Compound  Space group  Theory  Mass density [g/cm^3]  Mean NN distance [Å]  a [Å]  Unit-cell parameter b [Å]  Cell parameter along the c axis [Å]  β angle of the conventional unit cell [deg]
Zn7S2Se2Te3  C2/m  r2SCAN  6.178  2.577  17.25  3.753  9.610  113.4